Formula, Symmetry, Case, Method, Result
Sr3SiO5, P4/ncc, no spin, r²SCAN+rVV10, density 4.82 g/cm3; cohesive energy per atom 6.05 eV per atom
triclinic K1 S3 Sn1, #2, -, r²SCAN+rVV10, calculated VBM–CBM gap 1.60 eV
orthorhombic Br1 O2 Ra1 Sb1, #63, -, hybrid DFT (HSE06), calculated VBM–CBM gap 3.66 eV
(3 1 1)-oriented tetragonal Co1 Fe3 surface, #123, -, DFT (r2SCAN), vacuum work function 4.16 eV
TlBiP2S6, P21, -, r²SCAN+rVV10, S release energy relative to solid S 0.58 eV per S atom; mass fraction released as S in the first step 8.4 %
Li4P2O7, P-1, -, G0W0 with the Bethe-Salpeter equation (from r²SCAN), calculated optical bandgap at the G0W0/BSE level 8.25 eV; G0W0-BSE energy of the first direct exciton 8.27 eV; calculated exciton binding energy Eb accounted for in the optical band gap 1.36 eV
rhombohedral Al2 As2 Ca1 O7, #155, -, DFT (r2SCAN), bulk modulus B0 75 GPa
rhombohedral Ba1 O3 Sn1, #148, -, derived from AFQMC on cohesion (with the RPA's size correction), correlation energy contribution to cohesion 2.16 eV per atom